First-principles data

cubic TiTaW2(110) surface [F-43m] (11.2 Å slab) was studied in HSE12s+SOC, where its calculated band gap equals 0.00 eV. Within r2SCAN, a neutral He interstitial defect (He(i)) in tetragonal La2Pd3Zn4Al [P-4m2] (30-atom supercell) is found to have a max. displacement of host atoms of 0.314 angstrom. Within r2SCAN, a neutral vacancy on the Nb sublattice (v(Nb)) (next to 3 Nb, 12 V and 1 Zr) in trigonal ZrNb3V8 [P3m1] (36-atom supercell) is found to have a D(E) averaged from about 0.4 eV below to about 0.4 eV above EF of 1.203 states/eV per atom. monoclinic Rb2Cd2SSe2(110) surface [C2/m] (4.1 Å slab) was studied in r2SCAN+D3(BJ)-ATM, where its electron affinity χ equals 1.95 eV. Within PET-OMat-S (machine-learned potential), a Hf-on-Zr substitution (Hf(Zr)) (11-fold site) in trigonal Zr6AuBi2 [P31m] (substituted fraction x = 1/18) is found to have a substitutional energy of 0.41 eV. A neutral Nb-on-Al antisite (Nb(Al)) (site 6 of 6) in monoclinic TaNb3Al12 [P2/m] (32-atom supercell) was studied in r2SCAN+SOC, where its D(E) averaged from about 0.4 eV below to about 0.4 eV above EF equals 0.224 states/eV per atom. Within r2SCAN+D3(BJ)-ATM, monoclinic strontium monofluorophosphate(001) surface [P21/c] (10.3 Å slab) is found to have a surface energy σ of 0.48 J/m^2. monoclinic NbV6Mo2(100) surface [C2/m] (9.1 Å slab) was studied in HISS, where its D(E) averaged from about 0.2 eV below to about 0.2 eV above EF equals 0.730 states/eV per atom. The (10-11) surface of PdAu2 [R-3m] (13.5 Å film) was studied in r2SCAN, where its surface energy σ equals 1.35 J/m^2. tetragonal Ag5ZnIn [P4/mmm] was studied in BEEF-vdW, where its D(E) averaged from about 0.4 eV below to about 0.4 eV above EF equals 0.336 states/eV per atom. Within HSE06, Hg substituting for Au in KAuC2 [P4/mmm] (1 in 8) is found to have a calculated largest gap near EF of 2.497 eV and a calculated ε(lowest unoccupied) − ε(highest occupied) of 0.000 eV. Within r2SCAN, tetragonal CaMgGa3(100) surface [I-4m2] (8.5 Å slab) is found to have a calculated band gap of 0.00 eV. Within PBEsol+DMFT, tetragonal TaIrNiZn [I-4m2] is found to have a maximum dynamically screened moment of a d shell in the paramagnetic state of 0.054 μ_B, a largest instantaneous d-shell moment m_inst of 1.017 μ_B and an effective mass enhancement of 1.151. Within PBEsol, a (001) film of Ni4ZnO5 (about 7 Å thick ({110} on the underlying cubic axes), with Fe for the outermost Ni) is found to have a magnetic moment per atom of 1.19 Bohr magnetons per atom. Cd substituting for In in In2Ga2PAs3 [Cmm2] (1 in 8) was studied in r2SCAN, where its a-axis lattice constant equals 8.182 angstrom, its cell parameter along the b axis equals 8.223 angstrom, its cell length c equals 5.891 angstrom, its mean dopant-site bond length (CN = 4) equals 2.588 angstrom and its per-atom volume change ΔV/V0 equals -0.250 %. Within HSE06, monoclinic Ag2Al(100) surface [C2/m] (19.8 Å slab) is found to have a D(E) averaged from about 0.2 eV below to about 0.2 eV above EF of 0.263 states/eV per atom. Within optB86b-vdW, trigonal CsNaPH [P3m1] is found to have a calculated minimum direct band gap of 1.192 eV. monoclinic Sc2PtRh7In6 [Pm] was studied in PET-OMat-S (machine-learned potential), where its V/N equals 17.0 Å³/atom. A F-on-O substitution (F(O)) (next to 1 Ni and 3 Sc) in rhombohedral CaSc4NiO8 [R3m] (substituted fraction x = 1/16) was studied in r2SCAN, where its a-axis lattice constant equals 6.356 angstrom, its cell length c equals 15.14 angstrom, its mean dopant-site bond length (CN = 4) equals 2.341 angstrom and its per-atom volume change ΔV/V0 equals 1.173 %. Within LDA, tetragonal MgFe4Rh5(110) surface [P4/mmm] (6.3 Å slab) is found to have a work function of 4.79 eV. Within MACE-MPA-0 (machine-learned potential), tetragonal Sc2GeO2 [I4/mmm] is found to have a V/N of 16.0 Å³/atom. A neutral N interstitial defect (N(i)) in hexagonal CaRu6P4 [P-6m2] (33-atom supercell) was studied in r2SCAN, where its max. displacement of host atoms equals 0.399 angstrom. Within r2SCAN, tetragonal Y2CoNi3Si3Ge [P-4m2] is found to have an a-axis lattice constant of 3.964 angstrom, a cell length c of 9.491 angstrom, a density of 6.343 g cm⁻³, an average nearest-neighbor distance of 2.462 angstrom, an average bond length from Ge to its 4 closest atoms of 2.338 angstrom and an average bond length from Si to its 4 closest atoms of 2.321 angstrom. B substituting for Zn (site 1 of 2) in MgZnO2 [Pmma] (1 in 8) was studied in MGGAC, where its calculated largest gap near EF equals 2.915 eV and its calculated ε(lowest unoccupied) − ε(highest occupied) equals 0.000 eV. As measured, Mg0.5Zn0.5O (alloy) has a band gap of 4.5 eV (film).